According to a collision-limit estimate on r2SCAN-D4//PBE0-D3(BJ), the gas-phase reaction MnH(CO)5 → Mn(CO)5 + H (remark: not checked against measurements) has a common logarithm of an upper bound on the high-pressure-limit rate constant in s⁻¹ at 200 °C of -13.0, a common logarithm of an upper bound on the high-pressure-limit rate constant in s⁻¹ at 300 °C of -7.8 and a common logarithm of an upper bound on the high-pressure-limit rate constant in s⁻¹ at 400 °C of -4.1.
According to a collision-limit estimate on r2SCAN-D4//PBE0-D3(BJ), the gas-phase reaction [Mo(OH)5]2 → 2 Mo(OH)5 (remark: not checked against measurements; a ground state's spin is unsure; at the collision or kT/h limit) has a common logarithm of an upper bound on the high-pressure-limit rate constant in s⁻¹ at 300 °C of 13.1.
According to a collision-limit estimate on r2SCAN-D4//PBE0-D3(BJ), the gas-phase reaction AsI2 → AsI + I (remark: not checked against measurements) has a common logarithm of an upper bound on the high-pressure-limit rate constant in s⁻¹ at 200 °C of -6.3, a common logarithm of an upper bound on the high-pressure-limit rate constant in s⁻¹ at 300 °C of -2.5 and a common logarithm of an upper bound on the high-pressure-limit rate constant in s⁻¹ at 400 °C of 0.1.
According to a collision-limit estimate on PBE0-D3(BJ), the gas-phase reaction Ru(C6H6)(C4H6) → Ru(C4H6) + C6H6 (C4H6: butadiene) (remark: not checked against measurements) has a common logarithm of an upper bound on the high-pressure-limit rate constant in s⁻¹ at 200 °C of -13.7, a common logarithm of an upper bound on the high-pressure-limit rate constant in s⁻¹ at 300 °C of -8.1 and a common logarithm of an upper bound on the high-pressure-limit rate constant in s⁻¹ at 400 °C of -4.1.
According to a collision-limit estimate on r2SCAN-D4//PBE0-D3(BJ), the gas-phase reaction AlF(OH)2 → AlF(OH) + OH (remark: not checked against measurements) has a common logarithm of an upper bound on the high-pressure-limit rate constant in s⁻¹ at 200 °C of -38.6, a common logarithm of an upper bound on the high-pressure-limit rate constant in s⁻¹ at 300 °C of -28.8 and a common logarithm of an upper bound on the high-pressure-limit rate constant in s⁻¹ at 400 °C of -21.8.
According to a collision-limit estimate on PBE0-D3(BJ), the gas-phase reaction HfCl3(NC4H8) → HfCl3 + NC4H8 (NC4H8: pyrrolidino) (remark: not checked against measurements) has a common logarithm of an upper bound on the high-pressure-limit rate constant in s⁻¹ at 200 °C of -23.5, a common logarithm of an upper bound on the high-pressure-limit rate constant in s⁻¹ at 300 °C of -16.1 and a common logarithm of an upper bound on the high-pressure-limit rate constant in s⁻¹ at 400 °C of -10.8.
According to a collision-limit estimate on r2SCAN-D4//PBE0-D3(BJ), the gas-phase reaction Cu(hfac)(SMe2) → Cu(hfac) + Me2S (hfac: hexafluoroacetylacetonato) (remark: not checked against measurements) has a common logarithm of an upper bound on the high-pressure-limit rate constant in s⁻¹ at 200 °C of -0.7, a common logarithm of an upper bound on the high-pressure-limit rate constant in s⁻¹ at 300 °C of 2.5 and a common logarithm of an upper bound on the high-pressure-limit rate constant in s⁻¹ at 400 °C of 4.8.
At the a collision-limit estimate on PBE0-D3(BJ) level, the gas-phase reaction GaBr3(NCMe) → GaBr3 + MeCN (NCMe: acetonitrile) (remark: not checked against measurements) shows a common logarithm of an upper bound on the high-pressure-limit rate constant in s⁻¹ at 200 °C of 8.8, a common logarithm of an upper bound on the high-pressure-limit rate constant in s⁻¹ at 300 °C of 10.3 and a common logarithm of an upper bound on the high-pressure-limit rate constant in s⁻¹ at 400 °C of 11.4.
At the a collision-limit estimate on ωB97M-V//PBE0-D3(BJ) level, the gas-phase reaction Pt(CO)3(PH3) → Pt(CO)2(PH3) + CO (remark: not checked against measurements; at the collision or kT/h limit) shows a common logarithm of an upper bound on the high-pressure-limit rate constant in s⁻¹ at 300 °C of 13.1 and a common logarithm of an upper bound on the high-pressure-limit rate constant in s⁻¹ at 400 °C of 13.1.
At the a collision-limit estimate on ωB97M-V//PBE0-D3(BJ) level, the gas-phase reaction GaCl2(OCH2CF3) → GaCl2 + OCH2CF3 (remark: not checked against measurements) shows a common logarithm of an upper bound on the high-pressure-limit rate constant in s⁻¹ at 200 °C of -20.3, a common logarithm of an upper bound on the high-pressure-limit rate constant in s⁻¹ at 300 °C of -13.3 and a common logarithm of an upper bound on the high-pressure-limit rate constant in s⁻¹ at 400 °C of -8.4.
According to a collision-limit estimate on CCSD(T)//PBE0-D3(BJ), the gas-phase reaction [Ti(SH)4]2 → 2 Ti(SH)4 (remark: not checked against measurements) has a common logarithm of an upper bound on the high-pressure-limit rate constant in s⁻¹ at 200 °C of 10.4 and a common logarithm of an upper bound on the high-pressure-limit rate constant in s⁻¹ at 300 °C of 12.2.
According to a collision-limit estimate on CCSD(T)//PBE0-D3(BJ), the gas-phase reaction Zn(nBu)Cl → ZnCl + nBu (remark: not checked against measurements) has a common logarithm of an upper bound on the high-pressure-limit rate constant in s⁻¹ at 200 °C of -15.8, a common logarithm of an upper bound on the high-pressure-limit rate constant in s⁻¹ at 300 °C of -9.7 and a common logarithm of an upper bound on the high-pressure-limit rate constant in s⁻¹ at 400 °C of -5.5.